DFT results

Task: estimate the optB88-vdW//rev-vdW-DF2 result for the NbCl₄–Cl bond-breaking step NbCl₅* → NbCl₄* + Cl* on Si-terminated NbSi₂(101̄2) with 6.5 CH₃ nm⁻² preadsorbed (1.53 nm² cell) (remark: the same calculation in rev-vdW-DF2 missed its lab check on clean surfaces' barriers; the surface itself rearranges; the layer rearranges into a higher form than its reference, and a lower one may exist; may include a further rebuilding of the surface; getting through the layer probably has a higher barrier).
Answer: saddle-point energy with respect to the gaseous reactant 0.09 eV

Q: What does HISS give for a vacant O site near the interface of SiO₂ on both polar faces of Al₀.₂₅Ga₀.₇₅N (1.0 Å into the amorphous SiO2 from interface 1, the metal face, (0001), of Al0.25Ga0.75N against SiO2, at a site bonded to 1 Al + 1 Si) (remark: one site in one model; includes a wider rearrangement of the stack; the same calculation in HSE06 missed its lab check)?
A: The ε(+2/0) − E_VBM, Al₀.₂₅Ga₀.₇₅N is 2.74 eV.

Task: estimate the PBEsol result for a Ta adatom on Ir(110).
Answer: shortest distance to an Ir atom at the most stable adsorption site 2.50 Å, Δz from the clean surface's topmost atom, at the most stable binding site 1.27 Å, Bader charge at the lowest-energy site 1.22 e and absolute Hirshfeld spin moment of the adatom at its most stable site 0.00 μB

Task: estimate the r2SCAN result for the complex formed by interstitial N and the Y vacancy in Al-Y compound Al₃Y (P6₃/mmc, hexagonal) (remark: not checked against measurements; only metastable, as the same atoms are lower as a pair).
Answer: formation energy relative to the most stable N site in the extreme Al-rich limit, where a native defect has zero formation energy 0.47 eV, formation energy relative to the most stable N site in the extreme Y-rich limit, where a native defect has zero formation energy 4.02 eV and ΔE_f relative to the most stable N site (midpoint chemical potentials) 2.24 eV

Q: What does rev-vdW-DF2//r2SCAN+rVV10 give for the reaction O-H* + BCl3 + MeNH2 → O-BCl2* + MeNH2·HCl (first ligand exchange) on α-cristobalite SiO2(101) with 4.9 single silanols per nm² (1.63 nm² cell) (remark: r2SCAN+rVV10 missed its lab check on barriers; a barrierless path may exist; a higher saddle may lie on the way; the saddle covers only a later part of the step; the saddle covers only part of the step)?
A: The E(TS) − E(adsorbed products) is 0.12 eV.

Task: estimate the HSE06 result for O interstitial near the amorphous Al₂O₃/amorphous InGaZnO₄ interface (6.0 Å into the amorphous InGaZnO4 from interface 2, bonded to 2 O at charge +2, bonded to 1 Ga + 3 In + 1 Zn at charge -2) (remark: one site in one model; this method missed its lab check).
Answer: isotropic 17O hyperfine parameter at the most spin-polarized atom in charge state -1 -50.2 MHz

Task: estimate the r2SCAN-D4/SMD//B3LYP-D4 result for the aqueous cleavage of the Ti-O bond of Ti(OH)3-OTi(OH)3 (a cluster model of TiO2) by HF2⁻ (6 further explicit waters, etchant at 1 mol/L, a path on which the metal first binds the new group) (remark: this method missed its lab check; includes the metal's uptake of water; the metal may hold too few waters; forms with a further bridge, which can be much lower, were left out).
Answer: ΔG_RC relative to isolated reactants (T = 25 °C) -12.0 kJ mol⁻¹, ΔG_TS1 relative to the sum of the isolated reactants (Ti–F bond making, T = 25 °C) -12.7 kJ mol⁻¹, G_rel of the 1st intermediate (intact bond, new metal-bound group other than H2O, T = 25 °C, referenced to separated reactants) -35.6 kJ mol⁻¹, ΔG_TS2 relative to the free reactants (Ti-F bond forming, T = 25 °C) -20.5 kJ mol⁻¹, relative Gibbs energy ΔG of INT2 (bond uncleaved, incoming non-water group bound to the metal, 25 °C, separated reactants as zero) -56.1 kJ mol⁻¹ and G(TS3, Ti-O breaking) − ΣG(isolated reactants) at 25 °C -18.7 kJ mol⁻¹

Q: What does HSE06 give for the complex formed by a Nb substitutional on Zr and interstitial F in monoclinic ZrO₂ (charge -2, spin 1, about C1 symmetry, nucleus: Zr with 7 O at 2.08 to 2.25 Å, 3.51 Å from the atom with the most spin) (remark: not checked against measurements)?
A: The ⁹¹Zr quadrupole coupling constant C_Q is -17.2 MHz and the asymmetry parameter of the electric-field-gradient (EFG) tensor is 0.73.

Task: estimate the r2SCAN+rVV10 result for a Mo substitutional on Zn in zinc telluride ZnTe (remark: this charge state isn't settled).
Answer: Bader charge on Mo for defect charge state q = +2 0.93 e, Bader charge on Mo for defect charge state q = +1 0.86 e, Bader charge on Mo for defect charge state q = 0 0.65 e, Bader charge on Mo for defect charge state q = -1 0.53 e and Bader charge on Mo for defect charge state q = -2 0.36 e

Q: What does r2SCAN give for H trapped at a vacancy of N in niobium nitride Nb₄N₃ (I4/mmm, tetragonal) (the lowest of the inequivalent N sites, H next to 6 Nb) (remark: rough, from a coarse k-mesh)?
A: The V_rel is -1.4 Å³.

Q: What does transition-state theory with Eckart tunneling on PBE0-D3(BJ)//ωB97X-D3(BJ) give for the gas-phase oxidative addition of CH₃CH₂I to the Ir amidinate Ir(Me-amd)(CO)₂ to give Ir(Me-amd)(C₂H₅)I(CO)₂ (Me-amd: N,N'-dimethylacetamidinate) (remark: the same calculation in ωB97M-V missed its lab check on rates; may be far slower at low pressure; backside and radical paths weren't searched)?
A: The log10 k_HPL at 100 °C (k in cm³/molecule/s) is -36.9, the log10 k_HPL at 200 °C (k in cm³/molecule/s) is -32.4, the log10 k_HPL at 300 °C (k in cm³/molecule/s) is -29.4 and the log10 k_HPL at 400 °C (k in cm³/molecule/s) is -27.3.

Task: estimate the r2SCAN result for interstitial Ni at the As core of the Frank partial of vacancy type in gallium arsenide GaAs (F4̄3m, cubic) (Burgers vector 1/3⟨111⟩, line along ⟨110⟩, fault plane (111), lowest core structure found, one defect per 16.0 Å of line).
Answer: nearest-neighbour distance of Ni in the bulk, charge state 0 2.39 Å, Löwdin atomic charge on Ni in the bulk (q = 0) 0.48 e and bulk defect relaxation volume (q = 0) 7.4 Å³

Q: What does HSE06 on r2SCAN+rVV10 geometries give for Hf₀.₅Zr₀.₅O₂:Sr (Pca2₁, 3.12% cation-site substitution, 1.56% of O sites vacant for charge balance) (clamped to the polar phase's (001) plane at -2% biaxial strain, in its own lowest orientation, one quasi-random Zr16Hf15SrO63 cell) (remark: not checked against measurements)?
A: The ΔE relative to the polar Pca2_1 film is -27.3 meV per formula unit.

Task: estimate the harmonic transition-state theory on rev-vdW-DF2 result for HCOOH(ads) → CHOH(ads) + O(ads) on Ru(101̄5) at an O precoverage of 8.9 nm⁻² (1.35 nm² cell) (remark: this method missed its lab check on clean surfaces' barriers; the barrier may be too high, as the path starts above the reactants' lowest state; the layer rearranges into a higher form than its reference, and a lower one may exist; the search may have missed a lower arrangement of the layer).
Answer: log10 of the forward rate constant in s⁻¹ at 200 °C -4.0, log10 of the forward rate constant in s⁻¹ at 300 °C -1.2, log10 of the forward rate constant in s⁻¹ at 400 °C 0.8 and log₁₀ of the reaction probability per gas-surface collision at 300 °C, without blocking by the layer -10.1

Task: estimate the PBEsol on HSE06 geometries result for a Re substitutional on Ga in beta-Ga₂O₃ (C2/m, monoclinic) (charge +2, spin 1, on the Ga site with 6 O at a mean 2.00 Å, about C1 symmetry, nucleus: Ga with 4 O at 1.82 to 1.87 Å, 3.4 Å from the atom with the most spin).
Answer: ⁶⁹Ga quadrupole coupling constant 20.2 MHz and site spin magnetisation (Voronoi-cell integration) 0.009 electrons

Task: estimate the harmonic transition-state theory on rev-vdW-DF2 result for the reaction MoO2I2* → MoO2I* + I* on Mo(321) precovered with 7.2 CH3 per nm² (1.11 nm² cell) (remark: this method missed its lab check on clean surfaces' barriers; the layer rearranges into a higher form than its reference, and a lower one may exist; the search may have missed a lower arrangement of the layer; no saddle, and the path may rise further; may be too fast, as any rise to the separated fragments isn't counted).
Answer: log10 of the forward rate constant in s⁻¹ at 200 °C 5.1, log10 of the forward rate constant in s⁻¹ at 300 °C 6.3, log10 of the forward rate constant in s⁻¹ at 400 °C 7.2 and log₁₀ of the reaction probability per gas-surface collision at 300 °C, without blocking by the layer 0.0